First-principles data

With r2SCAN fit to orders, we obtain for Fe2S3 in R-3c (transition: Néel) a Curie-Weiss temperature by the fit to orders of -1716 K, a magnon bandwidth by the fit to orders of 299 meV and a magnon speed by the fit to orders of 103.7 km/s.
With GGA-PBEsol, we obtain for Hf4Ni5Sn4 in R3m a formation energy of -0.6 eV per atom.
Calculations on LiBaInP2 in C2/c with GGA-PBE yield a computed band gap of 1.1 eV.
With r²SCAN, we obtain for MnTiSe2 in P-3m1 a density of 5.57 g/cm³, an energy above competing phases of 39 meV/atom and a cohesive energy of 4.31 eV/atom.
Calculations on LaCu2BS4 in I-42m (gap: HSE06, wavelength: 589, thickness: 500) with r²SCAN yield a computed Kane energy of the transition across the least direct gap of 0.00 eV.
Calculations on calcite-type AlBO3 in R-3c with HSE yield a formation energy of -2.8 eV per atom.
Calculations on NaBH4 in R3 with r²SCAN yield a shear modulus of 6 GPa and a Young's modulus of 16 GPa.
With HSE, we obtain for AgHgSbSe2S in Cmc21 a computed least direct gap of 1.38 eV.
Calculations on ordered VSe0.25S1.75 in P63mc with HSE yield a computed band gap of 0.7 eV.
With DD-r2SCANH with spin-orbit coupling, we obtain for BiIrSe in P213 a computed band gap of 0.8 eV.
With GGA-PBE, we obtain for Lu3Pt3AlSi2 in P-62m a volume of 18 Å³ per atom.
Calculations on Ag5Fe3Ga2S10 in Pm with r2SCAN+rVV10 yield a largest atomic moment of 3.42 μB, a magnetisation of 0.00 T and a lead of parallel spins over the best other order of -426 meV per magnetic atom.